First-principles data

Within rev-vdW-DF2, the reaction SiF* + H* → HF* + Si* on Rh(111) (remark: this method missed its lab check) is found to have an E$_{act}$ vs. separately adsorbed reactants of 2.29 eV.